- a-In–Ga–Zn–O with cation ratio In:Ga:Zn = 1:3:6, Zn atom (with a share of the trapped electrons; neighbours O at 1.93, 2.04 and 2.06 Å; nearest metal Ga at 2.53 Å; 1.64 Å from the defect) at an O vacancy (charge 0; the missing O was bonded to 1 Ga and 3 Zn; nearest metals Ga at 1.6 Å, Zn at 1.6 Å, Zn at 2.1 Å, Zn at 2.4 Å and Ga at 3.4 Å): LAK on r2SCAN geometries (remark: such values missed their lab check; a learned potential made the glass) quadrupole coupling C_Q of ⁶⁷Zn 9.3 MHz, field-gradient asymmetry η 0.57
- a-In–Ga–Zn–O with cation ratio In:Ga:Zn = 1:1:4, Zn atom (bonded to 4 O at 1.95 to 2.02 Å), quenched sample no. 5, free of defects: r2SCAN with semicore states (remark: such values missed their lab check; a learned potential made the glass) quadrupole coupling C_Q of ⁶⁷Zn -9.6 MHz
- amorphous gallium-zinc oxide (1:2 Ga:Zn), Zn atom (bonded to 4 O; 2.23 Å from the defect) at interstitial H (charge -1; as a hydroxyl; nearest metals Zn at 2.2 Å, Zn at 2.4 Å, Zn at 2.5 Å, Zn at 2.6 Å and Zn at 2.7 Å): LAK on r2SCAN geometries (remark: such values missed their lab check; a learned potential made the glass; metals trap two of the electrons, and in HSE06 such forms are almost never as stable as charge +1; includes a lasting rearrangement of the glass) quadrupole coupling C_Q of ⁶⁷Zn 21.7 MHz
- amorphous gallium-zinc oxide (2:1 Ga:Zn), Zn atom (bonded to 5 O; 2.55 Å from the defect) at interstitial H (charge -1; as a hydroxyl; nearest metals Zn at 2.4 Å, Ga at 2.4 Å, Ga at 2.4 Å, Zn at 2.5 Å and Ga at 2.6 Å): LAK on r2SCAN geometries (remark: such values missed their lab check; a learned potential made the glass; metals trap two of the electrons; includes a lasting rearrangement of the glass) quadrupole coupling C_Q of ⁶⁷Zn 10.6 MHz
- amorphous Ga-Zn oxide (Ga:Zn = 1:5), Zn atom (neighbours O at 1.90, 1.92, 1.96 and 2.38 Å; nearest metal Zn at 2.58 Å; 2.24 Å from the defect) at an O vacancy (charge +2; the missing O was bonded to 4 Zn; nearest metals Zn at 1.6 Å, Zn at 1.9 Å, Zn at 2.2 Å, Zn at 2.5 Å and Zn at 3.1 Å): r2SCAN (remark: such values missed their lab check; a learned potential made the glass; includes a lasting rearrangement of the glass) quadrupole coupling C_Q of ⁶⁷Zn 43.5 MHz, field-gradient asymmetry η 0.37
- amorphous In-Zn oxide (In:Zn = 1:1), Zn atom (bonded to 4 O; 3.27 Å from the defect) at an O vacancy holding one H (charge +1; as H on metal; the missing O was bonded to 3 In; nearest metals In at 1.9 Å, In at 2.3 Å, In at 2.6 Å, Zn at 3.3 Å and Zn at 3.3 Å): HSE06 on r2SCAN geometries (remark: such values missed their lab check; a learned potential made the glass; includes a lasting rearrangement of the glass) quadrupole coupling C_Q of ⁶⁷Zn 30.3 MHz
- a-In–Ga–Zn–O with cation ratio In:Ga:Zn = 2:3:1, Zn atom (neighbours O at 1.96, 1.97 and 2.06 Å; H at 1.82 Å; nearest metal Ga at 2.97 Å; 1.82 Å from the defect) at an O vacancy with one H 2.5 Å away (charge -1; as H on metal; the missing O was bonded to 2 In, 1 Ga and 1 Zn; the metals nearest to the vacant site are In at 1.6 Å, Ga at 1.7 Å, Zn at 2.3 Å, In at 2.6 Å and In at 3.5 Å): LAK on r2SCAN geometries (remark: such values missed their lab check; a learned potential made the glass; metals trap two of the electrons, and in HSE06 such forms are almost never as stable as charge +1) quadrupole coupling C_Q of ⁶⁷Zn 49.7 MHz, field-gradient asymmetry η 0.38
- amorphous In-Zn oxide (In:Zn = 1:3), Zn atom (bonded to 4 O at 1.88 to 2.04 Å), defect-free, quenched sample 6: LAK on r2SCAN geometries (remark: such values missed their lab check; a learned potential made the glass) quadrupole coupling C_Q of ⁶⁷Zn 17.0 MHz
- a-In–Ga–Zn–O with cation ratio In:Ga:Zn = 1:4:1, Zn atom (bonded to 5 O; to 4 O without the defect; 2.94 Å from the defect) at interstitial H (charge +1; as a hydroxyl; nearest metals Zn at 2.4 Å, In at 2.7 Å, In at 2.8 Å, Zn at 2.9 Å and Ga at 3.2 Å): r2SCAN (remark: such values missed their lab check; a learned potential made the glass) quadrupole coupling C_Q of ⁶⁷Zn 33.4 MHz, field-gradient asymmetry η 0.46
- a-In–Ga–Zn–O with cation ratio In:Ga:Zn = 2:1:1, Zn atom (bonded to 4 O; 3.01 Å from the defect) at interstitial H (charge -1; as H on metal; nearest metals In at 1.8 Å, In at 1.9 Å, Zn at 2.7 Å, Zn at 3.0 Å and In at 3.2 Å): HSE06 on r2SCAN geometries (remark: such values missed their lab check; a learned potential made the glass; usually not the lowest form at this charge) quadrupole coupling C_Q of ⁶⁷Zn 23.3 MHz
- a-In–Ga–Zn–O with cation ratio In:Ga:Zn = 2:1:3, Zn atom (neighbours O at 1.96, 1.99 and 1.99 Å; H at 1.65 Å; nearest metal Zn at 2.81 Å; 1.65 Å from the defect) at an O vacancy holding two H (charge +2; as one H on metal and a hydroxyl; the missing O was bonded to 1 Ga and 3 Zn; nearest metals Zn at 1.9 Å, Zn at 2.0 Å, Zn at 2.3 Å, Ga at 3.1 Å and Zn at 3.4 Å): HSE06 on r2SCAN geometries (remark: such values missed their lab check; a learned potential made the glass; the sign means little, as η is near 1) quadrupole coupling C_Q of ⁶⁷Zn -10.0 MHz, field-gradient asymmetry η 0.95
- a-In–Ga–Zn–O with cation ratio In:Ga:Zn = 3:1:2, Zn atom (bonded to 4 O; 3.83 Å from the defect) at interstitial H (charge +1; as a hydroxyl; nearest metals In at 2.5 Å, Ga at 2.5 Å, In at 2.6 Å, In at 2.7 Å and Zn at 2.8 Å): r2SCAN (remark: such values missed their lab check; a learned potential made the glass; the sign means little, as η is near 1) quadrupole coupling C_Q of ⁶⁷Zn -18.3 MHz, field-gradient asymmetry η 1
- amorphous gallium-zinc oxide (1:1 Ga:Zn), Zn atom (bonded to 4 O; 3.70 Å from the defect) at an O vacancy with one H 2.8 Å away (charge -1; as H on metal; the missing O was bonded to 2 Ga and 1 Zn; the metals nearest to the vacant site are Ga at 1.5 Å, Zn at 1.9 Å, Ga at 2.1 Å, Zn at 3.3 Å and Ga at 3.4 Å): LAK on r2SCAN geometries (remark: such values missed their lab check; a learned potential made the glass; metals trap two of the electrons) quadrupole coupling C_Q of ⁶⁷Zn 24.3 MHz
- amorphous In-Zn oxide (In:Zn = 1:2), Zn atom (bonded to 4 O; 2.93 Å from the defect) at an O vacancy holding one H (charge +1; as H on metal; the missing O was bonded to 2 In and 2 Zn; nearest metals Zn at 2.0 Å, In at 2.1 Å, Zn at 2.1 Å, In at 2.5 Å and Zn at 2.9 Å): HSE06 on r2SCAN geometries (remark: such values missed their lab check; a learned potential made the glass) quadrupole coupling C_Q of ⁶⁷Zn 21.6 MHz
- amorphous Ga-Zn oxide (Ga:Zn = 5:1), Zn atom (neighbours O at 1.95, 1.96 and 1.97 Å; H at 1.70 Å; nearest metal Ga at 2.96 Å; 1.7 Å from the defect) at interstitial H (charge -1; as H on metal; nearest metals Zn at 1.7 Å, Ga at 1.7 Å, Ga at 2.6 Å, Ga at 2.6 Å and Ga at 3.3 Å): LAK on r2SCAN geometries (remark: such values missed their lab check; a learned potential made the glass; usually not the lowest form at this charge) quadrupole coupling C_Q of ⁶⁷Zn 26.0 MHz, field-gradient asymmetry η 0.37
- amorphous In-Zn oxide (In:Zn = 1:5), Zn atom (bonded to 4 O; to 5 O without the defect; 3.75 Å from the defect) at an O vacancy with one H 4.0 Å away (charge -1; as H on metal; the missing O was bonded to 4 Zn; the metals nearest to the vacant site are In at 1.9 Å, Zn at 2.0 Å, Zn at 2.0 Å, Zn at 2.0 Å and In at 3.2 Å): r2SCAN (remark: such values missed their lab check; a learned potential made the glass; it may ionize in a larger cell; metals trap two of the electrons, and in HSE06 such forms are almost never as stable as charge +1) quadrupole coupling C_Q of ⁶⁷Zn 20.2 MHz, field-gradient asymmetry η 0.41
- a-In–Ga–Zn–O with cation ratio In:Ga:Zn = 2:1:2, Zn atom (bonded to 4 O; 2.88 Å from the defect) at an O vacancy (charge +2; the missing O was bonded to 2 In and 1 Zn; nearest metals In at 2.2 Å, In at 2.3 Å, Zn at 2.5 Å, Zn at 2.9 Å and Ga at 3.5 Å): HSE06 on r2SCAN geometries (remark: such values missed their lab check; a learned potential made the glass; the sign means little, as η is near 1) quadrupole coupling C_Q of ⁶⁷Zn 13.3 MHz
- amorphous In-Ga-Zn oxide (In:Ga:Zn = 5:1:3), Zn atom (bonded to 4 O; 2.34 Å from the defect) at interstitial H (charge -1; as a hydroxyl; nearest metals Zn at 2.3 Å, Zn at 2.4 Å, In at 2.5 Å, Zn at 2.7 Å and Ga at 2.8 Å): HSE06 on r2SCAN geometries (remark: such values missed their lab check; a learned potential made the glass; the structure isn't a minimum in HSE06; it may ionize in a larger cell; metals trap two of the electrons, and in HSE06 such forms are almost never as stable as charge +1; includes a lasting rearrangement of the glass) quadrupole coupling C_Q of ⁶⁷Zn 20.7 MHz
- low-density amorphous structure of InGaZnO4 at 5.53 grams per cubic centimetre, Zn atom (bonded to 4 O; 1.51 Å from the defect) at an O vacancy (charge +2; the missing O was bonded to 1 In, 1 Ga and 2 Zn; nearest metals Zn at 1.5 Å, Ga at 2.3 Å, In at 2.4 Å, Ga at 3.2 Å and Zn at 3.3 Å): LAK on r2SCAN geometries (remark: such values missed their lab check; a learned potential made the glass) quadrupole coupling C_Q of ⁶⁷Zn -17.2 MHz
- a-In–Ga–Zn–O with cation ratio In:Ga:Zn = 4:1:1, Zn atom (with a share of the trapped electrons; neighbours O at 1.90, 2.03 and 2.15 Å; nearest metal Ga at 2.41 Å; 1.73 Å from the defect) at an O vacancy (charge 0; the missing O was bonded to 2 In, 1 Ga and 1 Zn; nearest metals Zn at 1.7 Å, Ga at 2.0 Å, In at 2.4 Å, In at 2.6 Å and Ga at 3.2 Å): HSE06 on r2SCAN geometries (remark: such values missed their lab check; a learned potential made the glass) quadrupole coupling C_Q of ⁶⁷Zn 28.3 MHz, field-gradient asymmetry η 0.49
- amorphous In-Ga-Zn oxide (In:Ga:Zn = 1:3:2), Zn atom (bonded to 5 O; 2.81 Å from the defect) at interstitial H (charge -1; as a hydroxyl; nearest metals Zn at 2.4 Å, Ga at 2.4 Å, In at 2.7 Å, Zn at 2.8 Å and Zn at 2.8 Å): HSE06 on r2SCAN geometries (remark: such values missed their lab check; a learned potential made the glass; metals trap two of the electrons, and in HSE06 such forms are almost never as stable as charge +1) quadrupole coupling C_Q of ⁶⁷Zn -21.9 MHz
- amorphous In-Ga-Zn oxide (In:Ga:Zn = 3:2:1), Zn atom (bonded to 4 O at 1.90 to 2.12 Å), defect-free, quenched sample 4: r2SCAN with semicore states (remark: such values missed their lab check; a learned potential made the glass) quadrupole coupling C_Q of ⁶⁷Zn 27.5 MHz
- a-In–Ga–Zn–O with cation ratio In:Ga:Zn = 1:1:2, Zn atom (bonded to 4 O; 3.90 Å from the defect) at an O vacancy holding one H (charge -1; as H on metal; the missing O was bonded to 1 Ga and 2 Zn; nearest metals Zn at 1.6 Å, Ga at 1.7 Å, Zn at 2.1 Å, Zn at 3.2 Å and Ga at 3.3 Å): LAK on r2SCAN geometries (remark: such values missed their lab check; a learned potential made the glass; it may ionize in a larger cell; metals trap two of the electrons, and in HSE06 such forms are almost never as stable as charge +1) quadrupole coupling C_Q of ⁶⁷Zn -30.6 MHz
- amorphous In-Ga-Zn oxide (In:Ga:Zn = 1:2:1), Zn atom (bonded to 5 O; 3.79 Å from the defect) at an O vacancy holding one H (charge -1; as H on metal; the missing O was bonded to 1 In and 2 Ga; nearest metals Ga at 1.9 Å, In at 2.0 Å, Ga at 2.5 Å, Zn at 2.7 Å and In at 3.1 Å): LAK on r2SCAN geometries (remark: such values missed their lab check; a learned potential made the glass; metals trap two of the electrons, and in HSE06 such forms are almost never as stable as charge +1; includes a lasting rearrangement of the glass) quadrupole coupling C_Q of ⁶⁷Zn -12.3 MHz